Compound; Symmetry; Theory; Absorption cross section per unit volume of a small sphere in water from 400 to 700 nm [μm²/μm³]; Absorption cross section per unit volume of a small sphere in water from 700 to 1350 nm [μm²/μm³]
Sr2Au2In3; C2/m; DFT-r2SCAN; 20; 4.4
orthorhombic LaNiNb2N4; Cmcm; DFT-r2SCAN; 13; 3.4
hexagonal Mg4RhIrSn2; P-6m2; DFT-r2SCAN; 20; 5.6
Sr3Ni6As4P2; Immm; DFT-r2SCAN; 27; 8.1
hexagonal La3Mg2Pt3; P63/mcm; DFT-r2SCAN; 22; 5.4
L21 Zr2TiAl; -; DFT-r2SCAN; 11; 4.9
HfNiIrGa; I-4m2; DFT-r2SCAN; 12; 3.3
tetragonal FePd2Ag; P4/mmm; DFT-r2SCAN; 14; 5.8
cubic RhAl2; Fd-3m; DFT-r2SCAN; 15; 5.6
Zr6Sn2O; P4/mnc; DFT-r2SCAN; 16; 4.7
hexagonal NbPtAl; P63/mmc; DFT-r2SCAN; 14; 4.0
orthorhombic Sc2GeSe; Pmmn; DFT-r2SCAN; 15; 5.6
Ti2NbMo; Cmcm; DFT-r2SCAN; 13; 3.6
Sc2FePd; P4/mmm; DFT-r2SCAN; 21; 5.7
monoclinic La3Zn2Si4; C2/m; DFT-r2SCAN; 16; 5.0
La8PtGa2; C2/m; DFT-r2SCAN; 16; 4.0